Calculated properties

Task: estimate the PET-OMat-S (machine-learned potential) result for HfNb2Rh6Zn3 [Immm].
Answer: ΔEf -0.59 eV atom⁻¹

Q: What does DFT (LDA) give for Rb2NaInI4 [P2/m] (remark: doubtful: it includes the strain energy of another functional's geometry)?
A: The ΔEf is -1.38 eV atom⁻¹.